## NaO (space group P63/mmc), (11-20) surface, 3.7 Å film
HSE06 hybrid DFT results
ionization energy: 3.28 eV